Cu<sub>5</sub>Sn<sub>2</sub>Te<sub>7</sub> (C2), (112) facet
functional: RPBE
surface energy γ: 0.2 J m⁻²